Simulation summary

gaseous HfCl4(SMe2), name: tetrachloro(dimethyl sulfide)hafnium / binary-encounter-Bethe (BEB) theory on Hartree-Fock orbitals with an ωB97M-V threshold (remark: not checked against measurements; Hartree-Fock's electronic state may differ from DFT's) / peak total electron-impact ionization cross section: 24.2 Å² / electron energy at the peak of the ionization cross section: 72 eV
gaseous MoCpF2, name: (cyclopentadienyl)difluoromolybdenum / binary-encounter-Bethe (BEB) theory on Hartree-Fock orbitals with an ωB97M-V threshold (remark: not checked against measurements; Hartree-Fock's electronic state may differ from DFT's; a ground state's spin is unsure) / peak total electron-impact ionization cross section: 16.2 Å² / electron energy at the peak of the ionization cross section: 87 eV